crystal & space group & system & method & remark & result & measured \\
\hline
(110)-oriented ZnAl$_{3}$ surface & P4/mmm & film thickness 8.0 Å & r2SCAN+D3(BJ)-ATM & - & DOS within ~0.2 eV of E$_{F}$ 0.413 states/eV per atom & - \\
Nb3WSi2C6 & P3m1 & neutral C vacancy (site 5 of 6), 36-atom cell, from the pure elements & DFT (PBEsol) & - & formation energy 1.27 eV & - \\
Hf4TiV2N7 & R3m & Nb substituting for Hf (site 4 of 4), 25% Nb & DFT (LDA) & not the ground state; doubtful & DOS within ~0.4 eV of E$_{F}$ 0.494 states/eV per atom & - \\
Tl$_{5}$Se$_{2}$I & I4/mcm & neutral Se vacancy (VSe), 32-atom cell, chemical potentials of the pure elements & hybrid DFT (HSE06) & doubtful: it includes the strain energy of another functional's geometry & formation energy 2.32 eV & - \\
Ca2AuGa & Amm2 & - & DFT (r2SCAN) & - & ΔH$_{f}$ -0.65 eV/atom & - \\
BaSrZnP2 & #36 & (010) facet, slab thickness = 8.3 Å & vdW-DF3-opt2 & - & CBM depth below vacuum 2.05 eV & - \\
TaH2 & - & (111) film, about 10 Å thick, with Cl for the outermost H & DFT (PBEsol) & - & geometric thickness (center to center of the outermost atoms) 11.35 Å; separation between a replacement atom and the closest atom in the rest of the thin film 2.534 Å & - \\
ordered W$_{0.25}$Mo$_{0.75}$SSe & P$\bar{6}$m2 & neutral Se vacancy (VSe) (next to 3 Mo), 36-atom cell, chemical potentials of the pure elements & r2SCAN+D3(BJ) & - & formation energy 2.93 eV & - \\
Ca$_{2}$LaNi & P4mm & - & OFR2 & - & theoretical band gap E$_{g}$ 0.00 eV & - \\
rhombohedral graphite (C) & R$\bar{3}$m & - & r2SCAN+rVV10 & - & a-axis lattice constant 2.455 Å & a = 2.461, c = 10.064 Å (graphite β, rhombohedral, 298 K) \\
ScNi$_{6}$Ge$_{4}$ & P$\bar{6}$m2 & Sn incorporated on the Ge sublattice (SnGe) (9-fold site), 1 in every 12 substituted & DFT (PBEsol) & - & ΔE$_{sub}$ 1.16 eV & - \\
Ca$_{5}$Sb$_{3}$ & P6$_{3}$/mcm & Pb incorporated on the Sb sublattice (PbSb), 1 in every 12 substituted & DFT (PBEsol) & - & ΔE$_{sub}$ 1.09 eV & - \\
PtPbBi$_{6}$I$_{12}$ & R$\bar{3}$ & Cl incorporated on the I sublattice (ClI) (2-fold site), 1 in every 24 substituted & HSE06+D3(BJ) & - & theoretical width of the largest electronic gap close to E$_{F}$ 1.774 eV; theoretical energy of the lowest unoccupied state relative to the highest occupied state 1.774 eV & - \\
HfTiMoNi & P4mm & neutral Ni vacancy, 32-atom cell, from the pure elements & hybrid DFT (HSE06) & doubtful: it includes the strain energy of another functional's geometry & formation energy 1.94 eV & - \\
ordered AlP$_{0.8}$Sb$_{0.2}$ & I$\bar{4}$ & - & DFT (PBEsol) & - & c$_{13}$ 59.76 GPa; c$_{33}$ 116.7 GPa; c$_{44}$ 53.95 GPa; Poisson's ratio ν$_{H}$ in the Hill approximation 0.275; Vickers hardness predicted by an empirical model 6.279 GPa; longitudinal sound speed in the polycrystalline material 6.818 km/s & - \\
Mn$_{2}$GeSe$_{4}$ & I$\bar{4}$2m & - & DFT (r2SCAN) & not the ground state & theoretical band gap E$_{g}$ 0.67 eV & - \\